[r2SCAN+rVV10] clean W(110), reaction [C8H18O3P]* + Mo(CO)6 → [C8H18O3P]Mo(CO)5* + CO at a full inhibitor layer of octylphosphonic acid (bound by OctPO3H2 → PC8H18O3* + ½ H2; 5.4 per nm²), less one molecule per cell,, in-plane cell area 1.48 nm² (remark: not checked against measurements; from a constrained structure, not a true saddle; the reference layer relaxed to a lower form): transition-state level, with the zero of energy at the separated reactants = 4.71 eV, ΔE‡ (from the adsorbed state) = 5.25 eV
[HSE06-D3(BJ)//r2SCAN+rVV10] hydroxylated (0001) surface of α-Al2O3 with a bridging OH density of 15.3 nm⁻², reaction O-H* + HfI4 → O-HfI3* + HI (first ligand exchange), in-plane supercell area 1.37 nm² (remark: r2SCAN+rVV10 missed its lab check on barriers; a lower path may exist): ΔE‡ measured from the infinitely separated reactants = -1.63 eV, reverse reaction barrier relative to the adsorbed product state = 0.83 eV